Computed values

With DFT-PBEsol, we obtain for MgZn3O4 (space group P3m1) (remark: without LO-TO splitting) a maximum zone-center phonon frequency (no LO-TO splitting) of 586 cm⁻¹.